Simulation summary

With WC, we obtain for CaMnFeP2 [I-4m2] (-2% biaxial strain in the (001) plane) a volume of 14.0 Å³ per atom.